First-principles data

Calculations on Sn2SiGeS4Se4 (space group C2) with MACE-MPA-0 (machine-learned potential) yield a B0 of 16 GPa.
With PET-OMat-S (machine-learned potential), we obtain for SnSiGe2S8 (space group C2) a B0 of 17 GPa.
With GFN1-xTB (tight binding), we obtain for In3AlGa2N6 (space group P31m) a B0 of 85 GPa.
With MACE-MPA-0 (machine-learned potential), we obtain for RuPdZnPb (space group P4mm) a B0 of 110 GPa.
Calculations on ordered Sn0.25Si0.25Ge0.5 (space group P-4m2) with PBEsol yield a B0 of 64 GPa.
Calculations on antifluorite K2S with PET-OMat-S+D3(BJ) (machine-learned potential) yield a B0 of 21 GPa.
Calculations on TaNbAs2O10 (space group P4mm) with SevenNet-0 (machine-learned potential) yield a B0 of 105 GPa.
Calculations on Cd2Zn3S3Se2 (space group R3m) with LDA yield a B0 of 72 GPa.
With PET-MAD-S 1.6 (machine-learned potential), we obtain for TiNbSi4 (space group Amm2) a B0 of 140 GPa.
With EAM (force field), we obtain for WAu7 (space group Im-3m) a B0 of 172 GPa.
Calculations on Al5Sb4As (space group I-4) with MACE-MPA-0 (machine-learned potential) yield a B0 of 55 GPa.
With PET-OMat-S (machine-learned potential), we obtain for Ag2Ti2SiGe (space group Pmn21) a B0 of 119 GPa.